## pyrite-type PdN₂, Al_Pd, sublattice concentration 1/16
r2SCAN+D3(BJ) results
calculated gap between filled and empty levels: 0.000 eV

## BaZnP₂O₇ (P1̄, triclinic), Sr_Ba, sublattice concentration 1/4
DFT (r2SCAN) results
lattice constant a: 5.308 Å
lattice constant b: 7.283 Å
lattice constant c: 7.523 Å
mean distance from the doped site to its 10 nearest neighbours: 2.821 Å
change in volume per atom: -2.142 %

## RhNi₃Al₄(110) slab (P4/mmm, tetragonal), 6.1 Å thick layer
DFT (r2SCAN) results
surface energy: 1.8 J/m2

## B2 USb, Bi_Sb, sublattice concentration 1/16
DFT (r2SCAN) results
substitution energy: 0.6 eV

## ZrTiMo₂C₄ (C2/m, monoclinic)
hybrid DFT (HSE06) results
density of states within about 0.2 eV of the Fermi level: 0.237 states/eV per atom

## Ga₂Al₂N₃P(112̄0) slab (R3m, rhombohedral), 4.9 Å thick layer
DFT (r2SCAN) results
surface energy: 1.3 J/m2

## PtCu(001) slab (I4₁/amd, tetragonal), 15.2 Å thick layer
MEAM (force field) results
surface energy: 2.0 J/m2

## Ti₆N₅ (C2/m, monoclinic)
PET-MAD-S 1.6 (machine-learned potential) results
lowest optical phonon at the zone centre (negative if imaginary): 223.6 cm⁻¹

## Ca₂Cu₄Zn₃Al (P4̄m2, tetragonal), Cu_Zn⁰ (5-fold site), 30-atom cell, chemical potentials of the pure elements
r2SCAN+rVV10 results
formation energy: 0.4 eV

## Sc₂CuAl (P4/mmm, tetragonal), V_Sc⁰, 32-atom simulation cell
HSE12s results
density of states within about 0.4 eV of the Fermi level: 0.496 states/eV per atom

## Ni5Si (C2/m)
r2SCAN-L results
magnetic moment: 0.2 μB/atom

## CuAgZnSnS4 (P21)
DFT (r2SCAN) results
energy of mixing from Cu2ZnSnS4 and Ag2ZnSnS4 in the Pmc21 structure: 2.064 meV/atom